DFT results

Within MS-B86bl, MgTaN2 (I41/amd) is found to have a DOS within ~0.4 eV of EF of 0.194 states/eV per atom.
SnCu2In2 (C2/c) was studied in PET-MAD-S 1.6 (machine-learned potential), where its compression modulus equals 72 GPa.
a GaCuLaCa(110) slab (F-43m) (12.8 Å slab) was studied in HSE12s, where its DOS within ~0.2 eV of EF equals 0.596 states/eV per atom.
NbFeIrAl (F-43m) was studied in HSE06 (remark: doubtful: it includes the strain energy of another functional's geometry), where its formation energy per atom equals -0.51 eV/atom.
Within LDA, Au6Ca3Si5Ge (Fmm2) (remark: doubtful: it includes the strain energy of another functional's geometry) is found to have a mixing energy relative to CaAu2Ge2 and CaAu2Si2 in the I4/mmm structure of -0.993 meV/atom.
Within PBEsol, a neutral Cd vacancy (site 4 of 7) in Cd7SSe2Te4 (Cm) (28-atom cell) (remark: doubtful: the moment doesn't fit the electron count, so bands are partly filled on this k-mesh) is found to have a net spin magnetisation per cell of 0.636 μ_B and a maximum atom-resolved spin moment of 0.122 μ_B.
A Va_Ga^0 center (site 1 of 2) in ordered Ga0.75Al0.25N (Pmm2) (32 atoms per supercell, pure elements as reference) was studied in r2SCAN+rVV10, where its E_f equals 7.57 eV.
A P_N center in SnLa2CaN (P2/m) (substitution level 1/6) was studied in r²SCAN, where its DOS within ~0.4 eV of EF equals 0.488 states/eV per atom.
Within AM05, a GaRhRuTa(100) slab (I-4m2) (10.3 Å slab) (remark: doubtful: it includes the strain energy of another functional's geometry) is found to have a surface energy σ of 2.76 J m-2.
Within rVV10, Pd substituting for Sb (site 2 of 2) in hexagonal GeSb4Te7 (P-3m1) (1 in 16) (remark: doubtful: the moment doesn't fit the electron count, so bands are partly filled on this k-mesh) is found to have a net spin magnetisation per cell of 0.561 μ_B and a maximum atom-resolved spin moment of 0.160 μ_B.
Within r²SCAN, a N_O center (next to 1 Pt and 2 Sn) in PtSnO4 (I41md) (substitution level 1/16) (remark: doubtful: the cell isn't fully relaxed) is found to have a net spin magnetisation per cell of 1 μ_B and a maximum atom-resolved spin moment of 0.644 μ_B.
Within r²SCAN, a PdScMg2(110) slab (F-43m) (4.7 Å slab) is found to have a workfunction of 3.76 eV.